r2SCAN meta-GGA predicts that YOI (P4/nmm) has a density of 5.21 g/cc, an energy above the convex hull of competing phases of -107 meV/atom and a cohesive energy per atom of 5.75 eV per atom. r2SCAN meta-GGA gives Nb3Te4 (P6_3/m) a density of 7.07 g/cc, an energy above the convex hull of competing phases of -41 meV/atom, a cohesive energy per atom of 4.61 eV per atom and a D(E_F) of 0.48 per eV per atom. DFT (PBEsol) gives RaAcS2 (R-3m) a density of 7.07 g/cc, an energy above the convex hull of competing phases of 12 meV/atom and a D(E_F) of 0.38 per eV per atom. r2SCAN meta-GGA predicts that Ni3Rh2AgGa4Bi (Cmcm) has a density of 10.10 g/cc, a cohesive energy per atom of 4.11 eV per atom and a D(E_F) of 0.31 per eV per atom.